compound	symmetry	system	theory	remark	result
m-hafnium(IV) oxide	-	pair made of Sr replacing Hf and N replacing O (SrHf–NO), charge +2, spin 1/2, on the O site with 3 Hf at a mean 2.08 Å, about C1 symmetry, nucleus: O with 1 N at 1.34 Å, 2 Hf at 2.14 to 2.36 Å and 1 Sr at 2.37 Å, 1.34 Å from the atom with the most spin	HSE06	-	atomic p spin population ρ_p (PAW sphere) 0.099 electrons
O interstitial (O_i) near the interface, m-HfO2(001) on a-SiO2	-	5.1 Å into the monoclinic HfO2 from interface 2, bonded to 3 Hf + 1 O at charge +2, bonded to 3 Hf at charge -2	HSE06	one site in one model; a metastable level; the defect moves or rebonds away from this site; this method missed its lab check	thermodynamic transition level ε(0/-1) relative to the valence band maximum of amorphous SiO2 2.67 eV; thermodynamic transition level (0/-1), energy below the conduction band minimum of amorphous SiO2 4.80 eV; -1/-2 transition energy with respect to the valence-band top of monoclinic HfO2 1.58 eV; ε(-1/-2) below the conduction band minimum of monoclinic HfO2 4.10 eV; thermodynamic transition level ε(-1/-2) relative to the valence band maximum of amorphous SiO2 2.14 eV; thermodynamic transition level (-1/-2), energy below the conduction band minimum of amorphous SiO2 5.33 eV
Si on an Al site at the Al-terminated θ-CuAl2(001)/N-terminated WC-type TaN(0001) coincidence interface	-	substituting on the most open Al site, one solute atom per 1.08 nm², matched at 3:15 surface cells, rotated by 15°, TaN strained by 0.1% and -3.7%	r2SCAN	not checked against measurements; an idealized interface, with no sites tried inside the TaN	solute segregation energy, referenced to a substitutional site in bulk CuAl2 (negative values favour segregation) 0.07 eV
aqueous cleavage of the Si-O bond of Si(OH)3-OH by HF2⁻ with NH4⁺	-	3 further explicit waters, etchant at 1 mol/L, its parts already together, associative path	ωB97M-V/SMD//B3LYP-D4	this method missed its lab check	ΔE_elec of the first intermediate (adduct) vs. separated reactants -45.8 kJ/mol
a-InZnO (In:Zn = 1:3)	-	O atom (bonded to 2 In and 2 Zn; 2.59 Å from the defect) at an O vacancy with one H 2.2 Å away (charge -1; as H on metal; the missing O was bonded to 1 In and 3 Zn; the metals nearest to the vacant site are Zn at 1.6 Å, In at 1.9 Å, Zn at 2.1 Å, Zn at 2.2 Å and Zn at 3.2 Å)	HSE06 on r2SCAN geometries	such values missed their lab check; a learned potential made the glass; the structure isn't a minimum in HSE06; it may ionize in a larger cell; metals trap two of the electrons, and in HSE06 such forms are almost never as stable as charge +1	¹⁷O QCC (C_Q) -2.69 MHz
Si(100)-(2×1) with the dangling bond of every dimer atom saturated by one F	-	C atom (in C2H4; bonded to 2 H and C, and to Si of the surface; one of 2 alike) of reacted C2H4 (inserted into a surface Si-Si bond), coverage 0.85 per nm²	r2SCAN+rVV10	other products may be lower	bond distance R(C–H) 1.10 Å; d_C-C 1.53 Å; adsorbate–substrate bond distance d(C–Si) 1.88 Å; Δz above the uppermost heavy atom of the adsorbate-free surface 0.1 Å
cubic ruthenium monoaluminide	No. 221	Sb diffusion via vacancies, starting from Sb on Ru's site and a vacancy of Ru, whose lowest pair has Sb moved to Al's site, rich limits set by the pure elements or spontaneous vacancies, ignoring other compounds	PBEsol on r2SCAN geometries	the same calculation in r2SCAN missed its lab check; may not be converged with the cell's size; an upper bound; diffusion in real samples may be far faster	activation energy of diffusion with equilibrium vacancies, Ru-rich 4.05 eV; activation energy of diffusion with equilibrium vacancies, Al-rich 2.79 eV
single In adatom at a close-packed step of fcc Co(100)	-	-	transition-state theory on RPBE	the same calculation in r2SCAN+rVV10 missed its lab check on barriers; only a scale, as the barrier is under 3 kT	k_edge per path for hopping along the step foot (T = 250 °C) 7.4e+10 s⁻¹; k_edge per path for hopping along the step foot (T = 400 °C) 1.4e+11 s⁻¹
clausthalite (lead monoselenide)	-	Bi replacing Pb (BiPb)	r2SCAN+rVV10 with HSE06 band edges + a hydrogenic model with r2SCAN's band mass	spin-orbit coupling matters here, and is left out; this method missed its lab check	(0/+) defect level above the top of the valence band 0.72 eV; (0/+) defect level below the bottom of the conduction band 0.00 eV
an extra In atom in amorphous In2O3	-	charge +3, mean over cells' lowest sites	r2SCAN	this method missed its lab check; a learned potential made the glass	d_NN of In 2.04 Å
a-InGaO (In:Ga = 1:1)	-	In atom (bonded to 7 O; to 6 O without the defect; 3.15 Å from the defect) at an O vacancy with one H 3.0 Å away (charge +1; as H on metal; the missing O was bonded to 2 In and 2 Ga; the metals nearest to the vacant site are In at 2.2 Å, Ga at 2.4 Å, Ga at 2.4 Å, In at 2.8 Å and Ga at 3.4 Å)	r2SCAN	not checked against measurements; a learned potential made the glass; without the cell's charged background, about 0.2 eV higher per unit of positive charge; with the core hole its sign may differ	In 1s binding energy shift without final-state effects, relative to the In average in the defect-free film 0.38 eV; initial-state contribution to the In 1s binding energy shift, referenced to the same atom with no defect present 0.16 eV
zinc-blende SiGe	-	pair made of a missing Si atom and C replacing Si (VSi–CSi), an ordered alloy, charge +1, Cs symmetry, local vibrational mode: the 2nd highest of 3	PBEsol at r2SCAN's lattice	the cell may be too small; may depend on the cell's size and k-points	harm. freq. 523 cm-1
adsorbate-free β-Ga2O3(010)	-	Si atom (in F3Si; bonded to 3 F, and to O of the surface) of reacted SiF4 (split into F3Si (on Ga and O) and F (on Ga)), coverage 0.73 per nm²	HSE06 ΔSCF on r2SCAN+rVV10 geometries	its lab check passed, but had no case like this; the surface is metastable, as it has a lower form; other products may be lower	Si 2p3/2 core-level binding energy (CLBE, from the surface's pre-adsorption vacuum level, aligned to one measured peak) 110.39 eV
amorphous In2O3 capped with amorphous HfO2	-	Hf atom (bonded to 6 O at 2.02 to 2.23 Å; 3.3 Å from the defect's centre; 0.6 Å into the amorphous HfO2 from the interface) at an O vacancy with added N (charge +5; 1.6 Å into the amorphous In2O3 from the interface) in a stack	r2SCAN ΔSCF on HSE06 geometries	atoms' shifts narrowly missed their lab check; one small model of the interface; includes a wider rearrangement of the stack; atoms move off their sites; the frozen core made Hf's shifts 21% too large in test molecules	Hf 4f BE shift vs. the same atom without the defect 0.62 eV
bare Ir(111) surface	-	ordered monolayer of the thiol C6H6S (R-SH → RS* + ½ H2, R = phenyl), 5.24 molecules per nm², 2 per cell	BEEF-vdW on rev-vdW-DF2 geometries	not checked against measurements	bare-substrate work function 5.72 eV
a-GaZnO (Ga:Zn = 2:1)	-	O atom (neighbours Ga at 1.89 Å (which has 4 O), Ga at 1.91 Å (4 O), Ga at 1.96 Å (5 O); 2.47 Å from the defect) at an O vacancy (charge +2; the missing O was bonded to 3 Ga; nearest metals Ga at 2.2 Å, Ga at 2.2 Å, Ga at 2.8 Å, Ga at 3.3 Å and Zn at 3.4 Å)	r2SCAN with a full core hole	such values missed their lab check; a learned potential made the glass; includes a lasting rearrangement of the glass	O K-edge absorption onset shift relative to the same atom without the defect -0.27 eV; O K-edge XANES centroid shift (same atom, with defect minus without) -0.12 eV
(101) face of α-cristobalite (SiO2) bearing 4.9 single silanols (≡Si–OH) per square nanometre	-	reaction O-BEt2* + NH3 → O-BEt(NH2)* + C2H6 (co-reactant's ligand exchange; following O-H* + BEt3 → O-BEt2* + C2H6; the grafted B is bonded to one O of the surface), 1.63 nm² cell	r2SCAN+rVV10	-	pre-reaction HOMO level of the slab relative to E_vac -6.78 eV; energy of the slab's lowest unoccupied state relative to the vacuum level before reaction -1.40 eV; outward dipole change Δμ per cell (TS − initial surface) 0.50 e Å
W replacing Hf near the interface of amorphous HfO2 on a single WSe2 layer	-	1.8 Å into the amorphous HfO2 from interface 1, at a site bonded to 5 O	HSE06+D3(BJ)	one site in one model; one charge is only metastable; includes a wider rearrangement of the stack; not converged with the cell's size; this method missed its lab check	(0/-1) charge transition level above the VBM of monolayer WSe2 1.83 eV; thermodynamic (0/-1) charge-state transition level below the CB minimum of single-layer WSe2 -0.08 eV; thermodynamic transition level ε(0/-1) relative to the valence band maximum of amorphous HfO2 4.19 eV; thermodynamic transition level (0/-1), energy below the conduction band minimum of amorphous HfO2 1.37 eV; (0/-2) charge transition level above the VBM of monolayer WSe2 1.79 eV; thermodynamic (0/-2) charge-state transition level below the CB minimum of single-layer WSe2 -0.04 eV
3C-carborundum	No. 216	Y replacing Si (YSi), charge +1, 2 unpaired electrons, no free-carrier scattering, 1e20 defects/cm³	HSE06 (partly with r2SCAN force constants) + T-matrix and Boltzmann transport	the same calculation in r2SCAN missed its lab check on dopants that give free carriers; the defect's scattering is probably a little low; leaves out scattering by the defect's spin or reorientation; from a small supercell, whose images affect the defect strongly	average defect scattering rate of 2 THz phonons from the force-constant difference alone 1.2 ns⁻¹; average defect scattering rate of 3 THz phonons from the force-constant difference alone 11 ns⁻¹; average defect scattering rate of 4 THz phonons from the force-constant difference alone 210 ns⁻¹; average defect scattering rate of 6 THz phonons from the force-constant difference alone 250 ns⁻¹; average defect scattering rate of 8 THz phonons from the force-constant difference alone 130 ns⁻¹; average defect scattering rate of 12 THz phonons from the force-constant difference alone 82 ns⁻¹
ordinary Ge-O bond near the interface of Al2O3 with Ge(001)	-	0.1 Å into the amorphous Al2O3 from interface 1, the upper (001) face of Ge against Al2O3, total charge 0, reaction: Ge-O + H2 → Ge-H + H-O	r2SCAN	one path at one site in one model; not checked against measurements	E_IS relative to neutral site + H2(g) 0.09 eV; transition-state energy relative to the isolated neutral site and gas-phase H2 0.84 eV; ΔE_FS vs. neutral site + H2(g) 0.27 eV
gas-phase dissociative electron attachment e⁻ + Co(CO)(NO)(CNMe) → Co(CO)(CNMe)⁻ + NO	-	CNMe: methyl isocyanide	CCSD(T)//ωB97X-D3(BJ)	not checked against measurements; some of this molecule's thresholds have a large triples correction; a ground state's spin is unsure	thermochemical threshold E_th(0 K) 1.28 eV
bare Ti(0001) surface	-	ordered monolayer of the phosphonic acid C18H39O3P (R-PO(OH)2 → RPO3H* + ½ H2, R = octadecyl), 4.49 molecules per nm², 1 per cell	r2SCAN+rVV10 on rev-vdW-DF2 geometries	not checked against measurements; r2SCAN+rVV10's magnetism here may be an artefact	bare-substrate work function 4.62 eV
one additional Ir atom in an amorphous SiOₓ network with x = 1.5	-	charge 0, mean over cells' lowest sites	HSE06 on r2SCAN geometries	not checked against measurements; the glass is a bond-switching model	dissolution energy with respect to a free Ir atom -5.32 eV
gaseous As(SiH3)2	-	name: bis(silyl)arsenic	binary-encounter-Bethe (BEB) theory on G0W0 levels//ωB97X-D3(BJ)	not checked against measurements	electron energy at the ionization cross section maximum 56 eV